Simulation summary

β-silicon nitride, point defect H$_{N}$, N position 2c on the triad axis, defect charge +2, n$_{defect}$ = 1 × 10²⁰ cm⁻³, carrier–phonon scattering omitted, orientation-averaged / HSE06 (partly with r²SCAN force constants) + T-matrix and Boltzmann transport (remark: the same calculation in r2SCAN missed its lab check on dopants that give free carriers; the defect's scattering is probably a little low; this method makes the pure crystal's conductivity far too high; rough, as a distortion around the defect is nearly unstable) / defect contribution to the thermal resistivity at room temperature: 5.8 m K/kW